Simulation summary

| crystal | symmetry | case | functional | remark | result |
|---|---|---|---|---|---|
| Au | Fm-3m, no. 225 | Y diffusion by exchange with a vacancy, on Au's site, paired with a vacancy of Au | RPBE on r²SCAN geometries | the same calculation in r2SCAN missed its lab check on differences between solutes | activation energy of diffusion with equilibrium vacancies 0.84 eV; activation energy of diffusion at a fixed vacancy concentration 0.55 eV |
| GaEt3 adsorbed on fluorinated rutile SnO2(110), with 4.7 terminal F and 4.7 bridging F per nm² | - | coverage 0.78 per nm², intact | rev-vdW-DF2//r²SCAN+rVV10 | not checked against measurements; the gap nearly closes, so it's sensitive to the cell and method; depends on the slab's thickness; at best metastable, as a reacted form is lower in r2SCAN+rVV10 | adsorption energy (negative if bound) -1.77 eV |
| reaction Hf(NH2)Cp2Cl* → HfCp2(NH)Cl* + H* on Hf/N-terminated HfN(100) | - | - | harmonic transition-state theory on rev-vdW-DF2 | this method missed its lab check on barriers | log10 of the forward rate constant in s⁻¹ (200 °C) -1.5; log10 of the forward rate constant in s⁻¹ (300 °C) 1.1; log10 of the forward rate constant in s⁻¹ (400 °C) 2.8; log10 of the backward rate constant in s⁻¹ (300 °C, per site at unit coverages) 0.2 |
| a single Ge adatom on Ru(0001), with a full layer of H in fcc hollows | - | - | rev-vdW-DF2 | not checked against measurements | adsorption energy from the free atom (negative if bound) -3.855 eV |
| the gas-phase abstraction Nb((CH3)3CN)(N(CH3)2)3 + CH3 → Nb((CH3)3CN)(CH3NCH2)(N(CH3)2)2 + CH4 | - | - | PW6B95-D3(BJ)//ωB97X-D3(BJ) | the same calculation in ωB97M-V missed its lab check on activation energies | activation enthalpy at 298 K (from separated reactants, doublet path) 20.2 kJ/mol |
| gas-phase ligand exchange Mo((CH3)3CN)2(N(CH3)2)2 + SiH2Cl2 → MoH((CH3)3CN)2(N(CH3)2) + SiHCl2N(CH3)2 | - | - | transition-state theory with Eckart tunneling on r²SCAN-D4//ωB97X-D3(BJ) | not checked against measurements; overstated, as the saddle lies below the reactants | log10 of the rate constant in cm³ molecule⁻¹ s⁻¹ (100 °C, high-pressure limit) -17.3; log10 of the rate constant in cm³ molecule⁻¹ s⁻¹ (200 °C, high-pressure limit) -17.4; log10 of the rate constant in cm³ molecule⁻¹ s⁻¹ (300 °C, high-pressure limit) -17.3; log10 of the rate constant in cm³ molecule⁻¹ s⁻¹ (400 °C, high-pressure limit) -17.3 |
| α-cristobalite SiO2(101) with a single-silanol density of 4.9 nm⁻² | - | band of the Si-O stretch of O bonded to Si and Y (the lower in wavenumber of 2 such; one mode per cell) at the reacting site after the step Y-O-H* + HfCl4 → Y-O-HfCl3* + HCl (earlier: YCp3 binds at O-H and loses Cp as CpH, then H2O replaces the grafted group's Cp with OH, releasing CpH (twice)), 1.6 nm² cell | rev-vdW-DF2 | not checked against measurements; one OH had gained or lost an atom beforehand, which the equation doesn't show; the product may have lower forms | infrared intensity (per cell, field normal to the surface) 0.2 km/mol |
| clean Rh(111) | - | ordered monolayer of the alcohol C12H26O (R-OH → RO* + ½ H2, R = dodecyl), 4.6 molecules per nm², 2 per cell | BEEF-vdW on rev-vdW-DF2 geometries | this kind of calculation missed its lab check; such changes were mostly too negative | change in work function on coating -1.64 eV |
| TiSi2 | Cmcm | free-standing 1.82 nm thick (110) film, 32 atomic layers, both faces Si-terminated and cut 0.40 Å above the next Si layer, 300 K, current along [001] | r2SCAN meta-GGA | not checked against measurements | ballistic conductance per width 6.49 G₀/nm; ballistic conductance per cross-sectional area 0.276 ×10¹⁵ S/m²; ratio to the bulk's ballistic conductance per area 0.737; ratio to the bulk's conductivity (at the same constant relaxation time) 0.400 |
| single Mg adatom at a close-packed step on vicinal Cu(100) | - | - | transition-state theory on PBEsol with r²SCAN+rVV10's prefactor | the same calculation in r2SCAN+rVV10 missed its lab check on barriers; the prefactor is assumed, and may be tenfold off | rate per path of descending the step by exchange (25 °C) 43 s⁻¹; rate per path of descending the step by exchange (100 °C) 6900 s⁻¹; rate per path of descending the step by exchange (250 °C) 2.3e+06 s⁻¹; rate per path of descending the step by exchange (400 °C) 5.7e+07 s⁻¹ |
| a-InGaZnO4 functionalized with OH at 6.9 groups/nm² | - | N atom (in C3H10NOSn; bonded to 2 C and Sn, and to Ga of the surface) of the adsorbed product of the step O-SnMe(NMe2)2* + H2O → O-SnMe(NMe2)(OH)* + HNMe2 (earlier: SnMe(NMe2)3 binds at O-H and loses NMe2 as HNMe2), coverage 0.86 per nm² | PBEsol ΔSCF on r²SCAN+rVV10 geometries | its lab check passed, but had no case like this; one small patch, and a learned potential made the glass; the surface is metastable, as it has a lower form; the product may have lower forms | core-level N 1s binding energy (from the vacuum level of the adsorbate-free surface, calibrated to one measured line) 404.03 eV |
| the gas-phase ion-pair formation e⁻ + LaH(NEtMe)2 → La(NEtMe)2⁺ (rearranged) + H⁻ + e⁻ | - | - | B2GP-PLYP-D3(BJ)//ωB97X-D3(BJ) | not checked against measurements | thermochemical threshold energy at 0 K 6.72 eV |
| 5-atom Mg cluster on bare β-Mo2N(001) | - | lowest form found, unreacted with the surface | r²SCAN+rVV10 | this method missed its lab check; a larger cell may hold a lower, longer shape; the slab's magnetism may be an artefact | binding energy per atom against isolated adatoms (positive if bound) 0.38 eV; energy to detach one atom as an isolated adatom 0.35 eV; energy per atom relative to the bulk metal -0.43 eV; binding energy per atom against free atoms (positive if bound) 2.24 eV; energy to split into adsorbed clusters of 3 and 2 atoms 0.78 eV |
| IrSi | Pnma, no. 62 | freestanding 1.66 nm thick membrane with (101) surface orientation, made, 24 atomic layers, both faces Ir-terminated and cut 0.21 Å above the next Si layer, 300 K, current along [10-1] | RPBE on rescaled r²SCAN geometries | not checked against measurements; functionals differ widely on its moments | ballistic conductance per width (Fermi level shifted by -0.2 eV) 7.30 G₀/nm; ballistic conductance per width (Fermi level shifted by -0.1 eV) 6.31 G₀/nm; ballistic conductance per width (Fermi level shifted by +0.1 eV) 4.36 G₀/nm; ballistic conductance per width (Fermi level shifted by +0.2 eV) 4.28 G₀/nm |
| hydroxylated m-ZrO2(-111) at a bridging OH coverage of 4.5 nm⁻² | - | Br atom (in Br3Zr; bonded to Zr, and to Zr of the surface; accepting an H bond from O) of the adsorbed product of the step O-H* + ZrBr4 → O-ZrBr3* + HBr, coverage 0.75 per nm² | r²SCAN ΔSCF on r²SCAN+rVV10 geometries | not checked against measurements; the product may have lower forms | core-level Br 3d5/2 binding-energy shift (relative to Br bonded to Zr in gaseous ZrBr4) -2.50 eV; initial-state part of the Br 3d5/2 shift (relative to Br bonded to Zr in gaseous ZrBr4) -1.39 eV; final-state (screening) part of the Br 3d5/2 shift (relative to Br bonded to Zr in gaseous ZrBr4) -1.11 eV |
| VAl3 | I4/mmm, no. 139 | cleavage along the (101) plane, D022 structure, with a stepped cut in a cell of 4.89 × 7.21 Å at 74° | r2SCAN meta-GGA | not checked against measurements; r2SCAN probably overstates the clean faces' magnetism | relaxed work of separation (both faces together, for the lowest structure found in r2SCAN) 3.78 J/m² |